Formula, Case, Theory, Remark, Result
a free-standing (112) film of 8 cation layers cut from tetragonal (P42/nmc) HfO2, "indexed on a 3.6 × 3.6 × 5.2 Å cell, with 2 × (O replaced by 2 F) on each face per 36 Å² cell", r2SCAN+rVV10, not checked against measurements; it may have no barrier to the lower form; only metastable, "surface formation energy (mean of both faces, relative to the crystal and free HF and H2O at 0 K) -0.47 J/m²; total energy referenced to the monoclinic (P21/c) bulk crystal and isolated HF and H2O at T = 0 K -6.8 meV per cation; ΔE per O → 2 F exchange vs. the bare slab (HF in, H2O out, negative if favorable) -2.907 eV; E_rel with respect to the lowest minimum located for this film 34 meV per cation; magnitude of the vacuum-level offset between the two faces 0.03 eV; ionisation potential shift relative to the clean slab (measured from the bulk valence band maximum, averaged over the two faces) 3.29 eV"
unsupported 5-cation-layer Hf0.5Zr0.5O2 (-111) slab cleaved from the monoclinic P21/c phase, "alternating Hf and Zr planes, 5 H2O adsorbed per 44 Å² cell on each surface", PBEsol on r2SCAN+rVV10 geometries, the same calculation in r2SCAN+rVV10 missed its lab check, "surface formation energy (mean of both faces, relative to the crystal and free H2O at 0 K) -0.80 J/m²; reaction energy per H2O taken up by the bare film (negative if exothermic) -1.057 eV"
polar o-phase (Pca21) ZrO2 (111) film with 5 layers of metal ions and vacuum on both sides, "polar axis along c, under +3% biaxial strain, 1 OH⁻ adsorbed on the positive surface and 1 H⁺ on the negative surface per 49 Å² cell", r2SCAN on r2SCAN+rVV10 geometries, not checked against measurements, "surface formation energy (mean of both faces, relative to the equally strained crystal and free H2O at 0 K) 1.10 J/m²; energy relative to the bulk monoclinic (P21/c) phase without strain and free H2O at 0 K 430.8 meV per cation; E_rel of the parent bulk at equal strain (ref. unstrained bulk m-phase, P21/c) 98.3 meV per cation; H2O adsorption energy per pair of charges placed on the faces, relative to the clean slab (negative if exothermic) -1.691 eV"
a free-standing (100) film of 6 cation layers cut from β (C2/m) Ga2O3, "indexed on a 12.2 × 3.0 × 5.8 Å cell, 2×1 cell, with 1 NH3 taken up on each face per 35 Å² cell", PBEsol on r2SCAN+rVV10 geometries, not checked against measurements, "surface formation energy (mean of both faces, relative to the crystal and free NH3 at 0 K) 0.22 J/m²; energy relative to the bulk β (C2/m) phase and free NH3 at 0 K 41.2 meV per cation; reaction energy per NH3 taken up by the bare film (negative if exothermic) -0.807 eV"